Calculated properties

surface reaction N2H4(ads) → 2 NH2(ads) on Ru(10-15) with 1.8 preadsorbed Cp ligands per nm², surface cell area 1.69 nm² by harmonic transition-state theory on r²SCAN+rVV10//rev-vdW-DF2 (remark: the same calculation in rev-vdW-DF2 missed its lab check on clean surfaces' barriers; any barrier to entering the layer is left out) -> log10 of the probability of reaction per impinging gas molecule at 300 °C, provided the layer does not block it 0.0
dititanium nitride [P42/mnm], migration of the S interstitial, in its equilibrium configuration S kicks out a host N atom and occupies its site by RPBE on rescaled r²SCAN geometries (remark: not checked against measurements; the lowest interstitial has a host atom off its site, which may take a high barrier to reach; in the undisturbed crystal it would dissolve less, bind to vacancies more strongly and perhaps move faster; reaching this path from the most stable site may cost more) -> migration barrier for 3D diffusion without ZPE correction 2.59 eV, 3D diffusion barrier with r2SCAN zero-point correction 2.57 eV
2D GeTe (monolayer, SnS prototype), undistorted form, lattice and atoms fully relaxed by LDA (remark: not checked against measurements; the gap closes, so it's sensitive to the k-mesh) -> energy relative to the polar phase 8.57 meV per 4-atom cell
bare Ni(111), ordered monolayer of the alcohol C8H18O (R-OH → RO* + ½ H2, R = octyl), 3.85 molecules per nm², 1 per cell by BEEF-vdW on rev-vdW-DF2 geometries (remark: not checked against measurements; uncertain by about 0.2 μB) -> coating-induced spin moment change of the ferromagnetic slab 0.1 μB per molecule
F-terminated amorphous HfO2 (6.7 F nm⁻²), Ti atom (bonded to 4 Cl, and to O and F of the surface) of intact adsorbed TiCl4, adsorption density 0.84 nm⁻² by r²SCAN ΔSCF on r²SCAN+rVV10 geometries (remark: its lab check passed, but had no case like this; one small patch, and a learned potential made the glass; the surface is metastable, as it has a lower form; its calibration, in a metal, may not carry over; a bond of the surface opens; less sure, as electrons probably drifted into a level that the hole pulls down; less sure for a transition metal in a compound) -> binding energy E_b of the titanium 2p3/2 level with respect to the vacuum level of the surface without adsorbates (calibrated to one measured line) 463.61 eV
zinc telluride [F-43m], under (111)[11-2] shear, all other stress components relaxed by PBEsol -> Cauchy shear stress τ under 1.4% shear deformation 0.26 GPa, Cauchy shear stress τ under 3.5% shear deformation 0.63 GPa, Cauchy shear stress τ under 7% shear deformation 1.17 GPa, Cauchy shear stress τ under 10.5% shear deformation 1.64 GPa, Cauchy shear stress τ under 14% shear deformation 2.02 GPa, Cauchy shear stress τ under 17.5% shear deformation 2.33 GPa
short-circuited W(110)/Pca2_1-Hf0.5Zr0.5O2(001)/W(110) heterostructure, film of 8 cation layers, cation-ordered alloy, lattice-matched bcc W, sharp interfaces and one domain, cubic fluorite as the P = 0 reference, first metal plane of the top electrode made of Ta, P down, away from the top interface by PBEsol with a finer k-mesh on r²SCAN+rVV10 geometries (remark: the same calculation in HSE06 missed its lab check) -> electron SBH at the interface on the tail side of the polarization vector 1.15 eV, electron injection barrier at the electrode to which the polarization points 1.76 eV, E_F − E_V at the interface that the polarisation points away from 2.90 eV, Schottky barrier for holes Φ_Bp (P toward the contact) 2.30 eV
cluster of 5 antimony atoms on a silanized, (101)-oriented α-cristobalite SiO2 substrate with 2.4 trimethylsilyloxy and 2.4 OH groups per square nanometre, not reacted with the substrate by r²SCAN+rVV10 (remark: this method missed its lab check; may include a change of the surface itself; an atom lies within the surface; the flat form isn't level) -> E(heaped or upright) − E(flat-lying) -1.42 eV
gas-phase protolysis WH2Cp2 + PH3 → WH(PH2)Cp2 + H2 by r²SCAN-D4//ωB97X-D3(BJ) (remark: the same calculation in ωB97M-V missed its lab check on transition metals' reaction enthalpies) -> reaction enthalpy ΔH_r (298 K) -0.6 kJ/mol
reaction Ir(hfac)(CO)2* → Ir(CF3C(O)CC(CF3)O)(CO)2* + H* on Ir(100), hfac: hexafluoroacetylacetonate by RPBE//rev-vdW-DF2 (remark: this method puts whole depositions too far uphill) -> ΔE_rxn (species adsorbed separately) -0.29 eV
surface reaction AlH2Cl_ads → AlH2_ads + Cl_ads on RuAl(110), Al/Ru termination by RPBE//rev-vdW-DF2 (remark: this method puts whole depositions too far uphill) -> ΔE_rxn (species adsorbed separately) 1.07 eV
zinc-blende GeSi [F-43m], Sr on Si's site, ordered model, neutral, Sr relaxed off the site, like an interstitial beside a vacancy by HSE06 (remark: rough, as its electronic state depends on the k-points; rough, as an atom is too loosely held to be harmonic) -> on-site IFC of Sr (softest axis) 3.5 eV/Å², Sr self-force constant in the principal direction of intermediate stiffness 6.0 eV/Å², maximum principal value of the onsite force-constant tensor Φ_ii of the strontium atom 9.9 eV/Å²
elemental silicon-I, Sb-C pair (Sb_{Si}–C_{i}), net magnetization 1 μB (q = 0), 0 μB (q = -1) by HSE06 (remark: such energies were too low in their lab check) -> E_abs for electron photoemission to the conduction band from q = -1 (vertical) 0.28 eV, vertical emission energy for radiative capture of a hole by the defect in charge state -1 0.86 eV
thermal ALD of Ti5Si3 on Si/Ti-terminated Ti5Si3(0001) from Ti(N(CH3)2)2Cl2, then Si2Cl6, then H2, doses: 10 Pa for 2 s then 100 Pa for 10 s then 100 Pa for 10 s, with 5 s purges by a mean-field microkinetic model on r²SCAN+rVV10//rev-vdW-DF2 (worse than guessing on published processes) (remark: this model missed its lab check; growth from the precursor alone may be false; the model has no sink for the precursor's carbon, so any that stays limits growth; some by-products' volatility is assumed; no growth of Ti5Si3; that may be false, as this functional puts deposition too far uphill; not yet steady) -> net Si growth per cycle at 300 °C 0.070 atoms/nm², net Ti growth per cycle at 300 °C 0.035 atoms/nm²
the gas-phase ligand exchange WBr5 + TiCl4 → WBr4Cl + TiBrCl3 by PW6B95-D3(BJ)//ωB97X-D3(BJ) (remark: not checked against measurements; strong spin-orbit coupling is left out) -> H(TS) − H(separated reactants) at 298 K, doublet path, step 2 of 2 -28.2 kJ/mol
beta-gallium sesquioxide [C2/m], Fe-H pair (Fe_{Ga}–H_{i}), on Ga bonded to 6 O at 2.00 Å on average, magnetization 4 μB per cell at charge +2 and 5 μB per cell at charge +1 by HISS (remark: the pair isn't bound at some charges; the host also self-traps holes; such values missed their lab check) -> vertical absorption energy for exciting a valence band electron to the defect at charge +2 1.79 eV
TiN/o-Hf0.5Zr0.5O2/TiN stack in short circuit ((001)-oriented Pca2_1 film, Ti-terminated (111) electrodes), 8-cation-plane film, ordered alloy, TiN (rock salt) strained in-plane to the film, abrupt interfaces, single domain, P referenced to cubic fluorite, Al replacing the metal in the electrode's interfacial plane at the top interface, P pointing toward the top interface by TASK on r²SCAN+rVV10 geometries (remark: the same calculation in HSE06 missed its lab check; electrons in the film probably pin an interface's barrier; the film became distorted at an interface) -> electron SBH at the interface on the tail side of the polarization vector 1.18 eV, electron injection barrier at the electrode to which the polarization points 0.38 eV, E_F − E_V at the interface that the polarisation points away from 4.15 eV, Schottky barrier for holes Φ_Bp (P toward the contact) 4.95 eV
Si2H6* → 2SiH3* step on Si-terminated NbSi2(10-12) + 9.1 Cl/nm², surface cell area 1.53 nm² by RPBE//rev-vdW-DF2 (remark: the surface itself rearranges; the layer rearranges into a lower form than its reference; an adsorbed state may be short-lived; it may split as it lands; the layer has a lower arrangement that the search missed; counts from the reactant's rearranged layer; the top may be too high, as its layer is in a higher form than the reactant's; the search may have missed a lower arrangement of the layer; may include a further rebuilding of the surface; getting through the layer probably has a higher barrier; only an estimate, as no saddle converged; the reactant is unbound in this method, so this means little) -> activation energy from the adsorbed reactant 2.56 eV
Ti on In's site with added H near the interface of amorphous HfO2 on amorphous In2O3, 3.0 Å into the amorphous In2O3 from interface 1 by r2SCAN (remark: one site in one model; its depth differs with its charge; not checked against measurements) -> binding energy E_b referenced to an isolated H atom, positive for a bound state, for the Fermi level at the valence band maximum of amorphous In2O3 4.72 eV
first transition state in the aqueous cleavage of the Si-Ge bond of Si(OH)-Ge at a corner of a ten-atom cage cut from silicon and capped with H, as on a (111) face, with Si elsewhere (a cluster model of SiGe) by OH⁻, 3 further explicit waters, etchant at 1 mol/L, direct path with no adduct; at this point: Si-O forms, Si-Ge breaks and H transfer by B3LYP-D4/C-PCM -> Si–Ge_LG distance (LG: leaving group) 2.446 Å, magnitude of the imaginary vibrational frequency 159 cm-1, length of the forming Si–O bond 2.479 Å, angle of the bond being formed to the leaving-group bond 172 degrees
Ti-substituted Pca2₁ ZrO2, 12.5% of cation sites, (001)-oriented film at 0% epitaxial strain, biaxial, one Zr28Ti4O64 special quasirandom structure, uniform switching in which polar layers become spacers and vice versa by r²SCAN+rVV10 (remark: this method missed its lab check; real films switch at far lower fields) -> E_c,int from the path's maximum slope, forward direction 7.5 MV/cm, intrinsic coercive field from the maximum slope of the switching path, backward 6.6 MV/cm
GaSb (F-43m) with Ge on 1.56% of the Sb sites (2.7×10²⁰ cm⁻³), periodic array of neutral dopants, at the undoped r2SCAN+rVV10 lattice, no spin-orbit coupling by r2SCAN (remark: not checked against measurements) -> valence band maximum relative to the Fermi level 0.162 eV, Fermi level position below the conduction band minimum 0.649 eV
CuAl2 [I4/mcm], Y on Cu's site, rich limits set by the pure elements or spontaneous vacancies, ignoring other compounds by RPBE on r²SCAN geometries (remark: not checked against measurements) -> Y impurity formation energy in the Cu-rich limit, referenced to bulk Y 2.01 eV, Y impurity formation energy in the Al-rich limit, referenced to bulk Y 1.55 eV
one F atom on free-standing monolayer h-BN with a six-atom hole (one ring), transition-state structure for through-plane transport by RPBE-D3(0) on r²SCAN+rVV10 geometries (remark: the top is no saddle, but the path's highest minimum) -> total m_spin 1 μB